Q: What does PBEsol on rescaled r2SCAN geometries give for an extra B atom in amorphous Ti60Ni40 (in one cell, at the most stable site, with nearby atoms Ni 1.97, Ni 2.08, Ni 2.13, Ti 2.25, Ti 2.30, Ti 2.31, Ti 2.36, Ti 2.43 Å away, without zero-point energy) (remark: not checked against measurements; a learned potential made the glass)?
A: The solution energy at the most stable site (per atom, from α-rhombohedral B) is -1.12 eV.

Q: What does PBEsol on rescaled r2SCAN geometries give for an added oxygen atom in amorphous Ru$_{50}$Zr$_{50}$ (in one cell, at the most stable site, with nearby atoms Zr 2.09, Zr 2.14, Zr 2.16, Zr 2.17 Å away, without zero-point energy) (remark: not checked against measurements; a most stable site has a host atom moved to another place, and a lower one may have been missed; a learned potential made the glass)?
A: The solution energy at the most stable site (per atom, from triplet O2 gas) is -5.08 eV.

Task: estimate the DFT (r2SCAN) result for an extra Br atom in amorphous Ti37Al27C36 (mean over cells, without zero-point energy) (remark: not checked against measurements; a most stable site has a host atom moved to another place, and a lower one may have been missed; a site's energy may be too low, if the glass itself settled; the glass itself settled at a site, which makes this unsure; a learned potential made the glass).
Answer: solution energy at the most stable site (per atom, from Br2 gas) -0.12 eV

Task: estimate the DFT (r2SCAN) result for an added hydrogen atom in amorphous Ta$_{50}$Si$_{20}$N$_{30}$ (in one cell, at the most stable site, with nearby atoms Ta 1.85, Ta 1.85, N 2.41 Å away, without zero-point energy) (remark: not checked against measurements; a learned potential made the glass).
Answer: solution energy at the most stable site (per atom, from H2 gas) -0.22 eV